Simulation summary

- amorphous In-Zn oxide (In:Zn = 1:5), Zn atom (bonded to 4 O; 3.25 Å from the defect) at interstitial H (charge -1; as H on metal; nearest metals Zn at 1.6 Å, Zn at 1.8 Å, Zn at 2.2 Å, Zn at 3.3 Å and Zn at 3.3 Å): DFT (r2SCAN) (remark: such values missed their lab check; a learned potential made the glass; usually not the lowest form at this charge; includes a lasting rearrangement of the glass) C_Q(⁶⁷Zn) -15.2 MHz, EFG tensor asymmetry 0.66
- amorphous ternary oxide containing gallium and zinc in a mole ratio of 1 to 2, Zn atom (bonded to 3 O; to 4 O without the defect; 2.55 Å from the defect) at an O vacancy holding one H (charge +1; as H on metal; the missing O was bonded to 1 Ga and 3 Zn; nearest metals Ga at 1.9 Å, Zn at 2.0 Å, Zn at 2.5 Å, Zn at 2.6 Å and Zn at 3.5 Å): HSE06 on r2SCAN geometries (remark: such values missed their lab check; a learned potential made the glass) C_Q(⁶⁷Zn) 51.2 MHz
- amorphous InGaZnO_x (In/Ga/Zn molar ratio 2/1/2), Zn atom (bonded to 4 O; 3.19 Å from the defect) at an O vacancy (charge +2; the missing O was bonded to 1 In, 1 Ga and 2 Zn; nearest metals Ga at 2.1 Å, Zn at 2.4 Å, In at 2.6 Å, Zn at 2.8 Å and In at 3.1 Å): DFT (r2SCAN) (remark: such values missed their lab check; a learned potential made the glass; includes a lasting rearrangement of the glass; the sign means little, as η is near 1) C_Q(⁶⁷Zn) -20.8 MHz, EFG tensor asymmetry 0.93
- amorphous In-Ga-Zn oxide (In:Ga:Zn = 3:1:1), Zn atom (bonded to 4 O; 2.89 Å from the defect) at an O vacancy holding one H (charge +1; as H on metal; the missing O was bonded to 3 In and 1 Zn; nearest metals In at 2.1 Å, In at 2.2 Å, Zn at 2.6 Å, In at 2.7 Å and Zn at 2.9 Å): LAK on r2SCAN geometries (remark: such values missed their lab check; a learned potential made the glass; the sign means little, as η is near 1) C_Q(⁶⁷Zn) 20.9 MHz
- reduced-density amorphous InGaZnO<sub>4</sub> (ρ = 5.53 g cm⁻³), Zn atom (bonded to 4 O; 3.49 Å from the defect) at interstitial H (charge +1; as a hydroxyl; nearest metals Zn at 2.4 Å, Ga at 2.7 Å, Zn at 2.8 Å, Ga at 2.8 Å and Zn at 2.9 Å): DFT (r2SCAN) (remark: such values missed their lab check; a learned potential made the glass) C_Q(⁶⁷Zn) 17.9 MHz, EFG tensor asymmetry 0.47
- amorphous InGaZnO_x (In/Ga/Zn molar ratio 3/2/1), Zn atom (bonded to 5 O at 2.02 to 2.21 Å), non-defective cell, melt-quench realization 5: DFT (r2SCAN) (remark: such values missed their lab check; a learned potential made the glass) C_Q(⁶⁷Zn) 20.2 MHz, EFG tensor asymmetry 0.45
- amorphous ternary oxide containing indium and zinc in a mole ratio of 2 to 1, Zn atom (bonded to 4 O; 3.68 Å from the defect) at an O vacancy (charge 0; the missing O was bonded to 4 In; nearest metals In at 1.7 Å, In at 2.4 Å, In at 2.5 Å, In at 2.8 Å and Zn at 3.7 Å): DFT (r2SCAN) (remark: such values missed their lab check; a learned potential made the glass; includes a lasting rearrangement of the glass; the sign means little, as η is near 1) C_Q(⁶⁷Zn) -15.4 MHz, EFG tensor asymmetry 0.99
- amorphous ternary oxide containing gallium and zinc in a mole ratio of 1 to 5, Zn atom (bonded to 4 O; 3.29 Å from the defect) at an O vacancy with one H 2.3 Å away (charge -1; as H on metal; the missing O was bonded to 1 Ga and 3 Zn; the metals nearest to the vacant site are Zn at 1.3 Å, Ga at 1.5 Å, Zn at 2.0 Å, Zn at 2.4 Å and Zn at 3.5 Å): LAK on r2SCAN geometries (remark: such values missed their lab check; a learned potential made the glass; metals trap two of the electrons, and in HSE06 such forms are almost never as stable as charge +1) C_Q(⁶⁷Zn) 13.5 MHz
- amorphous Ga-Zn oxide (Ga:Zn = 2:1), Zn atom (bonded to 3 O; 3.65 Å from the defect) at an O vacancy (charge +2; the missing O was bonded to 2 Ga and 1 Zn; nearest metals Zn at 1.8 Å, Ga at 2.1 Å, Ga at 2.6 Å, Zn at 3.0 Å and Ga at 3.3 Å): LAK on r2SCAN geometries (remark: such values missed their lab check; a learned potential made the glass) C_Q(⁶⁷Zn) 49.4 MHz
- amorphous InGaZnO_x (In/Ga/Zn molar ratio 2/1/3), Zn atom (bonded to 4 O at 1.88 to 2.23 Å), non-defective cell, melt-quench realization 4: HSE06 on r2SCAN geometries (remark: such values missed their lab check; a learned potential made the glass) C_Q(⁶⁷Zn) 28.9 MHz
- amorphous ternary oxide containing indium and zinc in a mole ratio of 1 to 3, Zn atom (bonded to 4 O at 1.88 to 2.02 Å), non-defective cell, melt-quench realization 5: HSE06 on r2SCAN geometries (remark: such values missed their lab check; a learned potential made the glass) C_Q(⁶⁷Zn) 24.4 MHz
- amorphous InGaZnO_x (In/Ga/Zn molar ratio 5/1/6), Zn atom (bonded to 4 O; 3.29 Å from the defect) at an O vacancy holding one H (charge +1; as H on metal; the missing O was bonded to 3 In and 1 Zn; nearest metals Zn at 2.0 Å, In at 2.3 Å, In at 2.4 Å, In at 2.8 Å and In at 2.8 Å): LAK on r2SCAN geometries (remark: such values missed their lab check; a learned potential made the glass) C_Q(⁶⁷Zn) 20.8 MHz
- amorphous InGaZnO_x (In/Ga/Zn molar ratio 1/3/2), Zn atom (bonded to 4 O; 3.44 Å from the defect) at an O vacancy holding one H (charge -1; as H on metal; the missing O was bonded to 2 In, 1 Ga and 1 Zn; nearest metals Ga at 2.1 Å, In at 2.2 Å, Zn at 2.2 Å, In at 2.4 Å and Zn at 3.2 Å): LAK on r2SCAN geometries (remark: such values missed their lab check; a learned potential made the glass; it may ionize in a larger cell; metals trap two of the electrons, and in HSE06 such forms are almost never as stable as charge +1) C_Q(⁶⁷Zn) 24.7 MHz
- amorphous In-Zn oxide (In:Zn = 1:2), Zn atom (bonded to 4 O; 2.48 Å from the defect) at interstitial H (charge +1; as a hydroxyl; nearest metals Zn at 2.5 Å, Zn at 2.5 Å, Zn at 2.7 Å, Zn at 2.7 Å and In at 2.8 Å): DFT (r2SCAN) (remark: such values missed their lab check; a learned potential made the glass) C_Q(⁶⁷Zn) 19.0 MHz, EFG tensor asymmetry 0.87
- amorphous ternary oxide containing gallium and zinc in a mole ratio of 1 to 1, Zn atom (bonded to 4 O at 1.95 to 2.11 Å), non-defective cell, melt-quench realization 6: HSE06 on r2SCAN geometries (remark: such values missed their lab check; a learned potential made the glass) C_Q(⁶⁷Zn) 35.2 MHz
- amorphous InGaZnO_x (In/Ga/Zn molar ratio 4/1/1), Zn atom (bonded to 5 O at 1.99 to 2.23 Å), non-defective cell, melt-quench realization 5: DFT (r2SCAN) (remark: such values missed their lab check; a learned potential made the glass; the sign means little, as η is near 1) C_Q(⁶⁷Zn) 8.3 MHz, EFG tensor asymmetry 0.90
- amorphous InGaZnO_x (In/Ga/Zn molar ratio 1/3/6), Zn atom (neighbours O at 1.92, 1.96, 2.05 and 2.13 Å; nearest metal Zn at 2.59 Å; 3.98 Å from the defect) at interstitial H (charge +1; as a hydroxyl; nearest metals Zn at 2.3 Å, Zn at 2.4 Å, Ga at 2.5 Å, Zn at 2.6 Å and Ga at 2.7 Å): DFT (r2SCAN) (remark: such values missed their lab check; a learned potential made the glass; the sign means little, as η is near 1) C_Q(⁶⁷Zn) 21.6 MHz, EFG tensor asymmetry 0.94
- amorphous In-Ga-Zn oxide (In:Ga:Zn = 1:1:2), Zn atom (neighbours O at 1.97, 2.03, 2.03, 2.12 and 2.31 Å; nearest metal Zn at 2.99 Å; 2.79 Å from the defect) at an O vacancy (charge +2; the missing O was bonded to 4 In; nearest metals In at 2.3 Å, In at 2.4 Å, In at 2.4 Å, Zn at 2.8 Å and In at 3.3 Å): HSE06 on r2SCAN geometries (remark: such values missed their lab check; a learned potential made the glass; includes a lasting rearrangement of the glass) C_Q(⁶⁷Zn) -16.0 MHz, EFG tensor asymmetry 0.69
- amorphous In-Ga-Zn oxide (In:Ga:Zn = 1:1:4), Zn atom (neighbours O at 1.96, 2.04, 2.04 and 2.50 Å; H at 1.68 Å; nearest metal Zn at 2.94 Å; 1.68 Å from the defect) at an O vacancy holding two H (charge 0; as two H on metals; the missing O was bonded to 2 In and 2 Zn; nearest metals In at 2.0 Å, Zn at 2.1 Å, Zn at 2.2 Å, In at 2.9 Å and Ga at 3.1 Å): DFT (r2SCAN) (remark: such values missed their lab check; a learned potential made the glass) C_Q(⁶⁷Zn) -14.2 MHz, EFG tensor asymmetry 0.31
- amorphous ternary oxide containing indium and zinc in a mole ratio of 1 to 1, Zn atom (bonded to 4 O at 1.93 to 2.04 Å), non-defective cell, melt-quench realization 7: DFT (r2SCAN) (remark: such values missed their lab check; a learned potential made the glass) C_Q(⁶⁷Zn) 11.4 MHz, EFG tensor asymmetry 0.71
- amorphous InGaZnO_x (In/Ga/Zn molar ratio 1/2/1), Zn atom (bonded to 4 O at 1.94 to 2.06 Å), non-defective cell, melt-quench realization 7: DFT (r2SCAN) (remark: such values missed their lab check; a learned potential made the glass) C_Q(⁶⁷Zn) 17.2 MHz, EFG tensor asymmetry 0.71
- amorphous InGaZnO_x (In/Ga/Zn molar ratio 2/1/1), Zn atom (neighbours O at 1.98, 2.02, 2.06 and 2.19 Å; H at 1.85 Å; nearest metal Ga at 2.87 Å; 1.75 Å from the defect) at an O vacancy holding two H (charge 0; as two H on metals; the missing O was bonded to 1 In, 2 Ga and 1 Zn; nearest metals Ga at 1.7 Å, Zn at 1.8 Å, In at 2.2 Å, Ga at 3.1 Å and In at 3.7 Å): HSE06 on r2SCAN geometries (remark: such values missed their lab check; a learned potential made the glass) C_Q(⁶⁷Zn) 20.3 MHz, EFG tensor asymmetry 0.70
- amorphous ternary oxide containing indium and zinc in a mole ratio of 5 to 1, Zn atom (bonded to 4 O; 2.38 Å from the defect) at interstitial H (charge +1; as a hydroxyl; nearest metals Zn at 2.4 Å, In at 2.7 Å, In at 2.8 Å, In at 3.0 Å and In at 3.5 Å): HSE06 on r2SCAN geometries (remark: such values missed their lab check; a learned potential made the glass; the sign means little, as η is near 1) C_Q(⁶⁷Zn) -16.8 MHz